First-principles data

1. orthorhombic BaSrFe₄P₃Br₃ (space group Amm2): DFT (LDA) (remark: doubtful: it includes the strain energy of another functional's geometry) mixing energy relative to Ba₂Fe₄P₃Br₃ and Sr₂Fe₄P₃Br₃ in the Amm2 structure -15.54 meV atom⁻¹